Simulation summary

binary-encounter-Bethe (BEB) theory on Hartree-Fock orbitals with an ωB97M-V threshold predicts that gaseous P(SiH3) (name: (silyl)phosphorus) (remark: not checked against measurements) has a total cross section for ionization by electron impact at 10 eV of 0.166 Å², a total cross section for ionization by electron impact at 12 eV of 0.906 Å², a total cross section for ionization by electron impact at 15 eV of 2.25 Å², a total cross section for ionization by electron impact at 20 eV of 4.42 Å², a total cross section for ionization by electron impact at 30 eV of 7.08 Å² and a total cross section for ionization by electron impact at 50 eV of 8.53 Å².
binary-encounter-Bethe (BEB) theory on Hartree-Fock orbitals with an ωB97M-V threshold predicts that gaseous SiH2(OH) (name: dihydrido(hydroxo)silicon) (remark: not checked against measurements) has a total cross section for ionization by electron impact at 10 eV of 0.264 Å², a total cross section for ionization by electron impact at 12 eV of 0.536 Å², a total cross section for ionization by electron impact at 15 eV of 1.06 Å², a total cross section for ionization by electron impact at 20 eV of 2.27 Å², a total cross section for ionization by electron impact at 30 eV of 4.08 Å² and a total cross section for ionization by electron impact at 50 eV of 5.44 Å².
binary-encounter-Bethe (BEB) theory on Hartree-Fock orbitals with an ωB97M-V threshold gives gaseous AlCl(PH3) (name: chloro(phosphine)aluminium) (remark: not checked against measurements) a total cross section for ionization by electron impact at 10 eV of 0.536 Å², a total cross section for ionization by electron impact at 12 eV of 1.30 Å², a total cross section for ionization by electron impact at 15 eV of 3.04 Å², a total cross section for ionization by electron impact at 20 eV of 6.14 Å², a total cross section for ionization by electron impact at 30 eV of 9.60 Å² and a total cross section for ionization by electron impact at 50 eV of 11.7 Å².
binary-encounter-Bethe (BEB) theory on Hartree-Fock orbitals with an ωB97M-V threshold predicts that gaseous BCl2(acac) (name: (acetylacetonato)dichloroborane) (remark: not checked against measurements) has a total cross section for ionization by electron impact at 10 eV of 0.0196 Å², a total cross section for ionization by electron impact at 12 eV of 0.518 Å², a total cross section for ionization by electron impact at 15 eV of 2.36 Å², a total cross section for ionization by electron impact at 20 eV of 6.41 Å², a total cross section for ionization by electron impact at 30 eV of 13.0 Å² and a total cross section for ionization by electron impact at 50 eV of 19.0 Å².
binary-encounter-Bethe (BEB) theory on Hartree-Fock orbitals with an ωB97M-V threshold gives gaseous BiMe3 (name: trimethylbismuth) (remark: not checked against measurements) a total cross section for ionization by electron impact at 10 eV of 0.470 Å², a total cross section for ionization by electron impact at 12 eV of 1.43 Å², a total cross section for ionization by electron impact at 15 eV of 2.94 Å², a total cross section for ionization by electron impact at 20 eV of 6.29 Å², a total cross section for ionization by electron impact at 30 eV of 10.7 Å² and a total cross section for ionization by electron impact at 50 eV of 13.8 Å².
binary-encounter-Bethe (BEB) theory on Hartree-Fock orbitals with an ωB97M-V threshold gives gaseous NiMe2 (name: dimethylnickel) (remark: not checked against measurements; its ionization threshold is unsure; Hartree-Fock's electronic state may differ from DFT's; a ground state's spin is unsure) a total cross section for ionization by electron impact at 10 eV of 0.114 Å², a total cross section for ionization by electron impact at 12 eV of 0.489 Å², a total cross section for ionization by electron impact at 15 eV of 1.41 Å², a total cross section for ionization by electron impact at 20 eV of 3.48 Å², a total cross section for ionization by electron impact at 30 eV of 6.37 Å² and a total cross section for ionization by electron impact at 50 eV of 8.76 Å².
binary-encounter-Bethe (BEB) theory on Hartree-Fock orbitals with an ωB97M-V threshold gives gaseous ReCl4 (name: rhenium tetrachloride) (remark: not checked against measurements; Hartree-Fock's electronic state may differ from DFT's) a total cross section for ionization by electron impact at 10 eV of 0.0778 Å², a total cross section for ionization by electron impact at 12 eV of 0.252 Å², a total cross section for ionization by electron impact at 15 eV of 1.44 Å², a total cross section for ionization by electron impact at 20 eV of 5.26 Å², a total cross section for ionization by electron impact at 30 eV of 10.5 Å² and a total cross section for ionization by electron impact at 50 eV of 14.9 Å².
binary-encounter-Bethe (BEB) theory on Hartree-Fock orbitals with an ωB97M-V threshold predicts that gaseous SiEt(OMe) (name: ethyl(methoxo)silicon) (remark: not checked against measurements) has a total cross section for ionization by electron impact at 10 eV of 0.508 Å², a total cross section for ionization by electron impact at 12 eV of 1.03 Å², a total cross section for ionization by electron impact at 15 eV of 2.24 Å², a total cross section for ionization by electron impact at 20 eV of 5.05 Å², a total cross section for ionization by electron impact at 30 eV of 9.22 Å² and a total cross section for ionization by electron impact at 50 eV of 12.6 Å².